Computed values

| Compound | Space group | Theory | Remark | E_mix (ref. ZnSe and HgSe, both F4̄3m) [meV per atom] |
|---|---|---|---|---|
| ordered Zn₀.₇₅Hg₀.₂₅Se | P4̄3m | SCAN0 | doubtful: it includes the strain energy of another functional's geometry | 11.95 |